[r²SCAN] YPb₂ (Cmcm): ΔEf = -0.51 eV/atom; vs observed: YPb2 (phase not stated): formation enthalpy -111.7 kJ/mol (direct isoperibol calorimetry)
[r²SCAN] Sc6Pd5 (Immm): ΔEf = -0.79 eV/atom